Computed values

[PBEsol on r2SCAN geometries] Nb2N (P-31m), dissolved Pt, rich limits set by the pure elements or spontaneous vacancies, ignoring other compounds (remark: the same calculation in r2SCAN missed its lab check): Nb-rich equilibrium activation enthalpy of diffusion via V_Nb, with its most stable site as the zero of energy = 5.98 eV, activation energy for Nb-vacancy-mediated diffusion at equilibrium under N-rich conditions, referenced to the most stable site = 4.37 eV